First-principles data

When a vacancy of Zr in ZrSiO4 [I41/amd] (charge -2, atom: O with 1 O at 1.49 Å and 1 Si at 1.70 Å, 1.9 Å from the defect) is calculated with PBEsol ΔSCF on r2SCAN geometries (remark: such values missed their lab check; less sure, as charge may have moved towards the hole), the O 1s core-level binding energy shift from the defect-free crystal is 1.29 eV.
We ran HSE06 on Rh_Pd in a penta-PdS₂ single layer without substrate (remark: the carrier is lower when delocalised; such values missed their lab check) and found that its (+1/0) donor level above the valence band is -0.41 eV, its donor ionization energy (+1/0) is 2.60 eV and its Fermi-level position of the +1/0 charge-state transition, with the vacuum level as zero is -6.62 eV.
When an O atom (bonded to 3 Ga at 1.81 to 2.01 Å) in gallium zinc oxide (amorphous, 5 Ga per 1 Zn) (defect-free, quenched sample 1) is calculated with LAK on r2SCAN geometries (remark: such values missed their lab check; a learned potential made the glass), the ¹⁷O NMR quadrupolar coupling parameter C_Q is 5.41 MHz.
We ran r2SCAN with semicore states on an O atom (bonded to 1 In and 3 Ga at 1.84 to 2.33 Å) in amorphous phase of InGaZnO₄ (3 K/ps quench) (defect-free, quenched sample 8) (remark: such values missed their lab check; a learned potential made the glass) and found that its ¹⁷O NMR quadrupolar coupling parameter C_Q is 3.52 MHz.